compound, symmetry, case, functional, result
Ru₆IrAg, #123, "Pt substitutional on Ag (PtAg), site fraction 1/4", r2SCAN, electronic density of states near the Fermi level (within about 0.4 eV) 1.092 states/eV per atom
Rb₂FeH₄, #139, -, r²SCAN+rVV10, electronic density of states near the Fermi level (within about 0.4 eV) 0.508 states/eV per atom; near-EF spin polarization -94.51 %; largest on-site spin moment 2.104 μB
Ba₂MgSbO₆, #225, "neutral N at an interstitial site (Nᵢ), supercell size: 30 atoms", PBEsol, electronic density of states near the Fermi level (within about 0.4 eV) 0.121 states/eV per atom
ScNi₂Zn, #123, -, PBEsol, electronic density of states near the Fermi level (within about 0.4 eV) 0.441 states/eV per atom
Mn₂Pd₅Cu, #139, "Co substitutional on Cu (CoCu), site fraction 1/4", r2SCAN, electronic density of states near the Fermi level (within about 0.4 eV) 0.527 states/eV per atom; near-EF spin polarization -16.15 %; total magnetic moment per cell 39.31 μB; largest on-site spin moment 4.223 μB
Hf5TiC6, P4/mmm, "neutral Hf vacancy (site 3 of 3), 48-atom cell", LDA, electronic density of states near the Fermi level (within about 0.4 eV) 0.213 states/eV per atom
Zn₁₃Al₂, #166, -, MS1, electronic density of states near the Fermi level (within about 0.4 eV) 0.290 states/eV per atom
Y₂GaSi₂, #127, -, LDA, electronic density of states near the Fermi level (within about 0.4 eV) 0.376 states/eV per atom